When Cu3Ti-type Cu3Sn is calculated with Ziman's formula (on r2SCAN's electron-phonon coupling, with PBEsol's spin-orbit correction), the temperature coefficient of the phonon-limited resistivity at 300 K (r2SCAN, with any spin-orbit correction) is 0.350 % per K.

When Nd2PbO (I-42d) is calculated with DFT-HSE06 (remark: 4f levels left out), the calculated VBM–CBM gap is 0.10 eV.

We ran DFT-r2SCAN on InAlSeS2 (Cmc21) and found that its magnetic moment is 0.00 Bohr magnetons per atom.

We ran DFT-r2SCAN on Er2Rh3Si (R-3m) (remark: 4f levels left out) and found that its calculated VBM–CBM gap is 0.00 eV.